Ag<sub>2</sub>Al<sub>2</sub>O<sub>3</sub>S (space group C2, #5) by MACE-MPA-0 (machine-learned potential) => isotropic shear modulus μ (Hill approximation) 25.09 GPa, aggregate Young's modulus Y (VRH) 67.66 GPa, Γ-point frequency of the computational cell's topmost phonon branch 820.8 cm⁻¹, Poisson's ratio (Voigt–Reuss–Hill average) 0.348, longitudinal sound velocity v<sub>l</sub> (polycrystalline) 4.717 km/s, isotropic aggregate V<sub>S</sub> 2.276 km/s
AlMg<sub>3</sub>Y<sub>3</sub>Zn<sub>2</sub> (space group P31m, #157), neutral zinc vacancy (VZn), 27 atoms per supercell by r²SCAN+SOC => density of states N(E) averaged over approximately E<sub>F</sub> ± 0.4 eV 0.655 states/eV per atom
Ag<sub>7</sub>In<sub>6</sub> (space group R-3m, #166), (10-11) slab, thickness t = 14.4 Å by PBEsol => work function φ 4.26 eV
CaBiO3 (space group P21/c), (010) surface, 6.0 Å film by r²SCAN => specific surface energy 0.84 J m-2
BrH<sub>3</sub>O (space group R3m, #160), nanosheet, 1L nanosheet by TASK (remark: doubtful: the result may have an error that comes from the set-up or the analysis) => electron effective mass 0.87 m0
Al<sub>5</sub>Ir<sub>4</sub>Nb (space group P4/mmm, #123), (110) slab, thickness t = 8.4 Å by rev-vdW-DF2 (remark: doubtful: it includes the strain energy of another functional's geometry) => specific surface energy 2.18 J m-2
IrMoSi (space group Pnma, #62), arsenic replacing silicon (AsSi), 1 out of 8 by HSE06 (remark: doubtful: the cell isn't fully relaxed) => substitution energy 1.25 eV
CdGeO<sub>4</sub>Zn (space group Cmcm, #63), copper replacing cadmium (CuCd), 1 out of 4 by LDA+U => theoretical largest energy gap near the Fermi level 1.182 eV, theoretical E<sub>LUMO</sub> − E<sub>HOMO</sub> 1.182 eV
Au<sub>2</sub>Mo (space group Cmcm, #63) by PBEsol+DMFT => long-time d-shell moment in the paramagnet (maximum over sites) 0.316 Bohr magnetons, maximum instantaneous local moment of a d shell 1.871 Bohr magnetons, QP mass enhancement 1.200
AgLa<sub>2</sub>Ni<sub>4</sub>Sb<sub>3</sub> (space group P-4m2, #115) by PBEsol => density of states N(E) averaged over approximately E<sub>F</sub> ± 0.4 eV 0.566 states/eV per atom
Ba<sub>2</sub>LaO<sub>6</sub>Ru (space group R-3, #148), neutral lanthanum antisite on the barium site (LaBa), relative to the pure elements, supercell of 30 atoms by PBEsol (remark: not the ground state) => E<sub>f</sub> -1.37 eV
Ge<sub>3</sub>SiTi<sub>2</sub> (space group C2, #5) by vdW-DF2 (remark: doubtful: it includes the strain energy of another functional's geometry) => ΔH<sub>mix</sub> relative to TiSi<sub>2</sub> (Fddd) and TiGe<sub>2</sub> (Fddd) 23.96 meV atom⁻¹
hafnium germanate (space group P4/nbm, #125), (100) slab, thickness t = 5.1 Å by HSE06 => theoretical E<sub>g</sub> (direct) 5.507 eV
MoNi<sub>4</sub>Si<sub>9</sub>Ti (space group Cm, #8), neutral nickel interstitial (Ni<sub>i</sub>), relative to the pure elements, supercell of 45 atoms by LDA (remark: doubtful: it includes the strain energy of another functional's geometry) => E<sub>f</sub> -0.94 eV
NTa<sub>3</sub>Zn<sub>2</sub> (space group P4<sub>1</sub>32, #213) by SevenNet-0 (machine-learned potential) => bulk elastic modulus 217 GPa
Ag<sub>2</sub>Pd<sub>9</sub>Sc (space group P4/mmm, #123), neutral silver antisite on the palladium site (AgPd) (site 1 of 4), relative to the pure elements, supercell of 24 atoms by OFR2 (remark: doubtful: it includes the strain energy of another functional's geometry) => E<sub>f</sub> 0.47 eV